According to DD-PBE0 on HSE06 geometries, Hf incorporated on the Al sublattice adjacent to Sc incorporated on the Al sublattice in wurtzite AlN [P63mc, No. 186] (charge -1, spin 1, about Cs symmetry, nucleus: Al with 4 N at 1.87 to 1.92 Å, 4.63 Å from the atom with the most spin) (remark: the sign means little, as η is near 1) has an aluminum-27 nuclear quadrupole coupling eQV_zz/h of -1.65 MHz.